Computed values

## K3SbS4 (I-43m)
HSEsol results
calculated smallest direct gap: 3.54 eV
calculated SOC-corrected band gap: 3.38 eV
density ρ: 2.69 g/cm³
energy relative to competing phases: 7 meV/atom

## BeGa2S4 (I-42m, no. 121)
DD-RSH-CAM with spin-orbit coupling results
calculated VBM–CBM gap: 3.97 eV